When gaseous CoCl2(thf)⁺ (quintet, cation of: dichloro(tetrahydrofuran)cobalt) is calculated with r2SCAN-D4//ωB97X-D3(BJ) (remark: the triplet is spin-contaminated, so the true gap may differ much), the electronic energy of the triplet state with respect to the quintet state is 1.13 eV.